| compound | space group | system | method | work function Φ [eV] |
|---|---|---|---|---|
| ScZrCo2Al | Imm2 | (011) surface, ending in ZrCo over Al | r²SCAN | 3.64 |